Computed values

formula  case  theory  remark  effective barrier including desorption, defined as the largest rise from any state to a later state [eV]
InF3(01-12)  ligand transfer F* + BBr3 → Br* + BFBr2, which hands Br to a top In atom (originally bonded to 6 F), 1.17 nm² surface cell  r2SCAN+rVV10  this method missed its lab check on barriers; a more strongly bound state lies off this path; includes a rearrangement after desorption; no saddle was found  0.43